First-principles data

Crystal & Space group & Case & Theory & Result & expt. \\
\hline
Zr5Sb4 & P63/mcm & - & r2SCAN meta-GGA & theoretical density 7.82 g cm⁻³; energy above the lowest-energy combination of other phases 49 meV/atom; E$_{coh}$ per atom 5.07 eV/atom; Fermi-level density of states 0.70 per eV per atom & - \\
fcc rhodium & - & spin-paired calculation & r2SCAN meta-GGA & theoretical density 12.45 g cm⁻³; E$_{coh}$ per atom 5.42 eV/atom; Fermi-level density of states 1.244 per eV per atom & Rh (Fm-3m): density 12.41 g/cm³ (wrought metal), cohesive energy 554 kJ/mol \\